DFT results

reaction Hf(N(CH3)2)3N* → Hf(N(CH3)2)3* + N* on Hf/N-terminated HfN(100) / r²SCAN+rVV10//rev-vdW-DF2 (remark: the same calculation in rev-vdW-DF2 missed its lab check; the program warned about an electronic state) / forward activation barrier from the adsorbed reactant 3.04 eV
Ti(NH<sub>3</sub>)I<sub>2</sub>* → Ti(NH<sub>2</sub>)(HI)I* on N/Ti-terminated TiN(100) / RPBE//rev-vdW-DF2 (remark: only an estimate, as no saddle converged) / forward activation barrier from the adsorbed reactant 1.32 eV
SiH<sub>2</sub>Cl<sub>2</sub>(ad) → SiH<sub>2</sub>Cl(ad) + Cl(ad) on Co/Si-terminated CoSi(100) precovered with 20.5 × 10¹⁴ Co atoms/cm², slab area 1.17 × 10⁻¹⁴ cm² per cell / RPBE//rev-vdW-DF2 (remark: it may split as it lands; the saddle is mainly another motion than the bond's breaking; further bonds break past the saddle; the reactant is unbound in this method, so this means little) / forward activation barrier from the adsorbed reactant 0.06 eV
reaction chain-C6* → CCCC* + C2* on Ni-terminated δ-Ni2Si(100) (axes b < a < c), chain-C6: a chain of bare carbon atoms / rev-vdW-DF2 (remark: this method missed its lab check) / forward activation barrier from the adsorbed reactant 1.44 eV
the reaction CH2CHCHCH* → CH2CHCHC* + H* on Rh(111) / r²SCAN+rVV10//rev-vdW-DF2 (remark: the same calculation in rev-vdW-DF2 missed its lab check; the slab's lower magnetic state isn't used) / forward activation barrier from the adsorbed reactant 0.33 eV
the reaction AlH(CH3)* → AlH* + CH3* on Al/Ni-terminated NiAl(110) / rev-vdW-DF2 (remark: this method missed its lab check) / forward activation barrier from the adsorbed reactant 1.00 eV
CH<sub>2</sub>OH(ads) → CH<sub>2</sub>(ads) + OH(ads) on Mo<sub>3</sub>Si(110) with Si termination / optB88-vdW//rev-vdW-DF2 (remark: the same calculation in rev-vdW-DF2 missed its lab check) / forward activation barrier from the adsorbed reactant 0.47 eV
the reaction Al(CH3)BrCl* → Al(CH3)Cl* + Br* on Al-terminated γ-TiAl(110) / optB88-vdW//rev-vdW-DF2 (remark: the same calculation in rev-vdW-DF2 missed its lab check) / forward activation barrier from the adsorbed reactant 0.13 eV / saddle-point energy with respect to the gaseous reactant -1.64 eV